Simulation summary

DFT (r2SCAN) run on hexagonal Nb2In2Pb13S3 in P-6m2 finished: highest plasma frequency of any direction = 6.90 eV, root-mean-square Fermi velocity = 9.04 10⁵ m/s, resistivity times mean free path = 14.9 10⁻¹⁶ Ω m², resistivity times mean free path, along the best axis = 10.1 10⁻¹⁶ Ω m², spin polarisation of the current, negative for the minority spin = 0.0 %